Simulation summary

WOCl4 adsorbed on amorphous Al2O3 with 7.2 OH per nm² (1.11 nm² cell) was studied in r2SCAN+rVV10 (remark: includes a surface proton's move; one patch of a glass that a learned potential made; the slab has a lower form), where its shortest distance from the molecule's W to the surface's O equals 2.02 Å, its shortest distance from the molecule's Cl to the surface's H equals 2.09 Å, its shortest distance from the molecule's O to the surface's H equals 2.17 Å, its elongation of the molecule's most stretched W-Cl bond on adsorption equals 12 % and its net Bader charge of the adsorbed molecule equals -0.21 e. WCl5 adsorbed on a-HfO2 with an OH site density of 6.7 sites/nm² (1.19 nm² supercell) was studied in r2SCAN+rVV10 (remark: includes a rearrangement of the surface; one patch of a glass that a learned potential made), where its shortest distance from the molecule's W to the surface's O equals 1.79 Å, its shortest distance from the molecule's Cl to the surface's Hf equals 2.73 Å, its shortest distance from the molecule's Cl to the surface's H equals 2.26 Å, its elongation of the molecule's most stretched W-Cl bond on adsorption equals 13 % and its net Bader charge of the adsorbed molecule equals -0.49 e.